With DFT (PBEsol), we obtain for monoclinic ordered Sc0.5Ga0.375Al0.125N (space group Cm, monoclinic) an average distance from Ga to its 6 nearest neighbors of 2.144 Å. Calculations on monoclinic Y3Ga2InN6 (space group Cm, monoclinic) with DFT (PBEsol) yield an average distance from Ga to its 6 nearest neighbors of 2.277 Å. With r2SCAN meta-GGA, we obtain for Sc8InGaAl2N12 (space group P-1) an average distance from Ga to its 6 nearest neighbors of 2.180 Å. With DFT (PBE), we obtain for monoclinic ordered Ga0.75Al0.25N (space group C2/m, monoclinic) an average distance from Ga to its 6 nearest neighbors of 2.123 Å. With DFT (PBEsol), we obtain for triclinic Sc6InGaAl4N12 (space group P-1, triclinic) an average distance from Ga to its 6 nearest neighbors of 2.147 Å. Calculations on triclinic Hf4AgZnAl4Ga2 (space group P-1, triclinic) with DFT (PBEsol) yield an average distance from Ga to its 6 nearest neighbors of 2.618 Å. Calculations on monoclinic Sc3Al2GaN6 (space group C2/m, monoclinic) with DFT (PBE) yield an average distance from Ga to its 6 nearest neighbors of 2.160 Å and an average distance from Al to its 6 nearest neighbors of 2.108 Å. With DFT (PBE), we obtain for monoclinic ScGa2Al3N6 (space group C2/m, monoclinic) an average distance from Ga to its 6 nearest neighbors of 2.144 Å.